Calculated properties

BaBeSiO4 (Cm) by DFT (r2SCAN) => powder SHG coefficient 1.20 pm/V, maximum second-order NLO coefficient d for co-polarized fundamental and SH waves 2.01 pm/V, nonlinear optical Miller delta δ_M 0.198 pm/V
InBF4 (Pmn21) by DFT (r2SCAN) => powder SHG coefficient 0.80 pm/V, maximum second-order NLO coefficient d for co-polarized fundamental and SH waves 1.13 pm/V, nonlinear optical Miller delta δ_M 0.313 pm/V
Ho3TaO7 (C2221) by DFT (r2SCAN) => powder SHG coefficient 0.16 pm/V, maximum second-order NLO coefficient d for co-polarized fundamental and SH waves 0.22 pm/V, nonlinear optical Miller delta δ_M 0.005 pm/V
Na3MoO3F3 (R3) by DFT (r2SCAN) => powder SHG coefficient 1.20 pm/V, maximum second-order NLO coefficient d for co-polarized fundamental and SH waves 2.16 pm/V, nonlinear optical Miller delta δ_M 0.399 pm/V